BaSr2NiO4 (space group C2/c)
functional: PBEsol+DMFT
maximum long-time d-shell magnetic moment in the paramagnetic phase: 1.869 Bohr magnetons
max. instantaneous d moment: 1.915 Bohr magnetons

La2Mn4Al3GaC2 (space group I4mm)
functional: PBEsol+DMFT
maximum long-time d-shell magnetic moment in the paramagnetic phase: 1.571 Bohr magnetons
max. instantaneous d moment: 2.475 Bohr magnetons
effective mass enhancement: 3.439

Ta2CrMn2Fe (space group C2/m)
functional: PBEsol+DMFT
maximum long-time d-shell magnetic moment in the paramagnetic phase: 0.879 Bohr magnetons
max. instantaneous d moment: 2.211 Bohr magnetons
effective mass enhancement: 1.711

CsCoS2 (space group Immm), -3.6% uniaxial strain along [001]
functional: PBEsol+DMFT
maximum long-time d-shell magnetic moment in the paramagnetic phase: 0.688 Bohr magnetons
max. instantaneous d moment: 1.671 Bohr magnetons
effective mass enhancement: 1.651

Nb2V3Al (space group R-3m)
functional: PBEsol+DMFT
maximum long-time d-shell magnetic moment in the paramagnetic phase: 0.272 Bohr magnetons
max. instantaneous d moment: 1.889 Bohr magnetons
effective mass enhancement: 1.252

SrNbNO2 (space group P4mm)
functional: PBEsol+DMFT
maximum long-time d-shell magnetic moment in the paramagnetic phase: 0.000 Bohr magnetons
max. instantaneous d moment: 1.454 Bohr magnetons

Sr2IrRhN2 (space group Pmmm)
functional: PBEsol+DMFT
maximum long-time d-shell magnetic moment in the paramagnetic phase: 0.084 Bohr magnetons
max. instantaneous d moment: 1.181 Bohr magnetons
effective mass enhancement: 1.046

BaRu2GeAs (space group I4mm)
functional: PBEsol+DMFT
maximum long-time d-shell magnetic moment in the paramagnetic phase: 0.071 Bohr magnetons
max. instantaneous d moment: 1.449 Bohr magnetons
effective mass enhancement: 1.128

RhSn2 (space group I4/mcm)
functional: PBEsol+DMFT
maximum long-time d-shell magnetic moment in the paramagnetic phase: 0.041 Bohr magnetons
max. instantaneous d moment: 1.151 Bohr magnetons
effective mass enhancement: 1.058

VFePt2 (space group P4/mmm)
functional: PBEsol+DMFT
maximum long-time d-shell magnetic moment in the paramagnetic phase: 1.782 Bohr magnetons
max. instantaneous d moment: 2.398 Bohr magnetons
effective mass enhancement: 2.965

Hf2TiO6 (space group P-3m1)
functional: PBEsol+DMFT
maximum long-time d-shell magnetic moment in the paramagnetic phase: 0.000 Bohr magnetons
max. instantaneous d moment: 1.140 Bohr magnetons

Ta2CrRu (space group P4/mmm)
functional: PBEsol+DMFT
maximum long-time d-shell magnetic moment in the paramagnetic phase: 0.092 Bohr magnetons
max. instantaneous d moment: 1.777 Bohr magnetons
effective mass enhancement: 1.113

Fe2Ta2Te5Se (space group Pm)
functional: PBEsol+DMFT
maximum long-time d-shell magnetic moment in the paramagnetic phase: 2.248 Bohr magnetons
max. instantaneous d moment: 2.557 Bohr magnetons

Mn2CoGa (space group F-43m), +1.6% biaxial strain in the (111) plane
functional: PBEsol+DMFT
maximum long-time d-shell magnetic moment in the paramagnetic phase: 3.346 Bohr magnetons
max. instantaneous d moment: 3.554 Bohr magnetons

Pd2Si (space group R-3m)
functional: PBEsol+DMFT
maximum long-time d-shell magnetic moment in the paramagnetic phase: 0.018 Bohr magnetons
max. instantaneous d moment: 0.743 Bohr magnetons
effective mass enhancement: 1.018

MgGa2TiO6 (space group R3)
functional: PBEsol+DMFT
maximum long-time d-shell magnetic moment in the paramagnetic phase: 0.000 Bohr magnetons
max. instantaneous d moment: 1.148 Bohr magnetons